Calculated properties

Compound, Symmetry, Functional, Shortest Cu–F distance [angstrom], Shortest Pd–F distance [angstrom], Shortest Rb–F distance [angstrom]
RbCuPdF5, Pnma, r2SCAN+U, 1.93, 1.96, 2.83